{"formula": "Mo vacancy on Si-terminated C11b MoSi2(101)", "case": "without reconstruction, thermodynamically most stable termination", "xc": "r2SCAN meta-GGA", "remark": "not checked against measurements; its lowest form is Si vacancy plus Si on Mo's site; a lower path may exist; may depend on the cell's size; may not be converged with the cell's size; uses lower magnetic states in which it wasn't relaxed; this ideal face wouldn't be stable in equilibrium", "magnitude of the saddle's imaginary frequency (across [010]) [THz]": 3.2}